First-principles data

Mg substituting for Al at the Σ5 (210)[001] symmetric tilt grain boundary in L1_2-Al3Sc, solute at the Al site with the most free volume, 1 atom per 1.12 nm²
functional: DFT (r2SCAN)
remark: not checked against measurements
bulk-to-segregation-site energy difference for the solute, substitutional in bulk Al3Sc as reference (negative = exothermic segregation): -0.11 eV

P substituting for Sc at the coincidence interface of Al3Sc(111) with Ti-terminated TiN(111), substituting for Sc 1.3 Å from the interface plane, one solute atom per 0.87 nm², matched at 1:4 surface cells, rotated by 0°, TiN strained by -3.4% and -3.4%
functional: DFT (r2SCAN)
remark: not checked against measurements; an idealized interface, with no sites tried inside the TiN
bulk-to-segregation-site energy difference for the solute, substitutional in bulk Al3Sc as reference (negative = exothermic segregation): -2.00 eV

Si substitution for Sc at the coincidence-lattice interface between Al3Sc(111) and O-terminated α-quartz SiO2(0001), one solute atom per 0.87 nm², with SiO2 strained 1.7% and 1.7% to fit a 3:4 surface-cell match at 30° rotation
functional: DFT (r2SCAN)
remark: not checked against measurements; an idealized interface, with no sites tried inside the SiO2; the partner has distorted; a lower structure may exist; the solute relaxes over 1 Å off that site
E_seg,min (from a substitutional site in bulk Al3Sc, negative if bound): -2.01 eV

Sc substituting for Al at the coincidence interface of Al3Sc(111) with two sheets of graphene, antisite coverage 1 atom per 0.87 nm², 3 surface cells matched to 16, twisted by 30°, graphene lattice strained 1.8% and 1.8%
functional: r²SCAN+rVV10
remark: not checked against measurements; an idealized interface, with no sites tried inside the graphene; the antisite atom relaxes over 1 Å off that site
E_seg,min (from a substitutional site in bulk Al3Sc, negative if bound): -1.20 eV

Si substituting for Sc at the coincidence interface of Al3Sc(111) with N-terminated WC-type TaN(0001), one solute atom per 0.87 nm², matched at 1:4 surface cells, rotated by 0°, TaN strained by -1.6% and -1.6%
functional: DFT (r2SCAN)
remark: not checked against measurements; an idealized interface, with no sites tried inside the TaN
E_seg,min (from a substitutional site in bulk Al3Sc, negative if bound): -0.73 eV

Cl substituting for Al at the metastable form of the coincidence interface of Al3Sc(111) with N-terminated wurtzite AlN(000-1), substituting on the most open Al site, one solute atom per 1.16 nm², matched at 4:13 surface cells, rotated by 13.9°, AlN strained by 3.2% and 3.2%
functional: DFT (r2SCAN)
remark: not checked against measurements; an idealized interface, with no sites tried inside the AlN; the clean interface may be only metastable; the solute relaxes over 1 Å off that site
bulk-to-segregation-site energy difference for the solute, substitutional in bulk Al3Sc as reference (negative = exothermic segregation): -2.29 eV